DFT results

Task: estimate the r²SCAN result for Li2ScMnSe4 (P2/m).
Answer: atomic volume 19.8 A^3/atom

Q: What does r²SCAN give for ordered Sn0.25Ge0.75 (P-4m2) (sheared by +1.12% between the [110] and [001] axes)?
A: The DOS within ~0.2 eV of EF is 0.033 states/eV per atom, the E_strained − E_unstrained is 0.508 meV/atom and the σ_shear is 0.572 GPa.

Task: estimate the MACE-MPA-0 (machine-learned potential) result for TiRhCu (I4mm) (remark: doubtful: the cell is unstable against strain in DFT).
Answer: VRH shear modulus G 60.74 GPa, E_VRH 162.1 GPa, elastic constant C11 205.6 GPa, elastic constant C12 171.6 GPa, elastic constant C13 109.5 GPa and elastic constant C33 277.0 GPa

Task: estimate the TASK result for PbAl4Sb4S (R3m).
Answer: electron effective mass m* 0.53 m₀

Q: What does r2SCAN+SOC give for Pt2CoAl3 (P4/mmm) (+1.5% strain applied along the [110] axis)?
A: The DOS within ~0.2 eV of EF is 0.527 states/eV per atom, the E_strained − E_unstrained is 1.631 meV/atom and the stress along the uniaxial loading direction (positive for tension) is 2.542 GPa.

Q: What does r²SCAN give for Cs3KAu2AsP (Pm) ((001) plane strained biaxially by -2%) (remark: without LO-TO splitting)?
A: The highest optical phonon frequency at Γ is 293 cm⁻¹.

Task: estimate the rVV10 result for Mo2TiTe6 (R-3) (in the Hf2TiTe6 lattice).
Answer: lowest zone-center optical phonon frequency (negative if imaginary) -78.92 cm⁻¹

Task: estimate the r2SCAN+D3(BJ) result for Cd5S2Se2Te (I-4m2).
Answer: formation energy from the elements -0.72 eV/atom

Task: estimate the r2SCANh result for ordered Hf0.5Zr0.5S2 (P2/m) (-2.4% biaxial (001) strain at constant perpendicular cell length).
Answer: computed minimum direct band gap 1.722 eV

Task: estimate the GGA-PBEsol result for ZnN6 (C2) (-1.6% biaxial strain in the (001) plane).
Answer: atomic volume 13.8 A^3/atom

Task: estimate the AM05 result for γ-FeSi2 (remark: without LO-TO splitting).
Answer: highest optical phonon frequency at Γ 333 cm⁻¹

Task: estimate the LDA result for Hf2TaSe3Te3 (P3m1) (remark: doubtful: it includes the strain energy of another functional's geometry).
Answer: formation energy from the elements -0.86 eV/atom